## Cd3PBi in Cmme, no. 67
PBE+D3(BJ) results
calculated bandgap energy: 0.00 eV